Simulation summary

Sr$_{2}$AuO$_{4}$ (space group I4/mmm, #139), fixed Sr$_{2}$CuO$_{4}$ cell; GGA-PBEsol (remark: without LO-TO splitting); ω$_{max}$(Γ) 925 cm-1
ZrAgGa$_{2}$ (space group P4/mmm, #123), under an applied pressure of 4.5 GPa; PET-OMAD-S (machine-learned potential) (remark: without LO-TO splitting); ω$_{max}$(Γ) 232 cm-1
MgIn2SnAs4 (space group I-42m), at 0.5 GPa; MACE-MPA-0+D3(BJ) (machine-learned potential) (remark: without LO-TO splitting); ω$_{max}$(Γ) 310 cm-1
AuB (space group I4/mmm, #139); GGA-PBEsol (remark: without LO-TO splitting); ω$_{max}$(Γ) 913 cm-1
MnFe$_{2}$ZnN (space group P4/mmm, #123); r²SCAN (remark: without LO-TO splitting); ω$_{max}$(Γ) 718 cm-1
BaCaNi (space group P2$_{1}$/m, #11), +2% axial strain along [100] at fixed cross-section; GAM (remark: without LO-TO splitting); ω$_{max}$(Γ) 169 cm-1
ZrCuGe (space group P6$_{3}$/mmc, #194); PET-OMat-S (machine-learned potential) (remark: without LO-TO splitting); ω$_{max}$(Γ) 282 cm-1
ZrFe$_{4}$Au (space group F$\bar{4}$3m, #216), (001) biaxial strain, ε = -1.5%; EAM (force field) (remark: without LO-TO splitting); ω$_{max}$(Γ) 429 cm-1